| formula | symmetry | theory | remark | calculated bandgap [eV] |
|---|---|---|---|---|
| ZnGaAlS4 | #82 | HSE06 | - | 4.08 |
| Mn3NiIr4 | #47 | r2SCAN | - | 0.00 |
| CsCuZrSeS2 | #63 | r2SCAN+rVV10 | - | 0.64 |
| SmPdAs | #186 | HSE06 | 4f levels left out | 0.00 |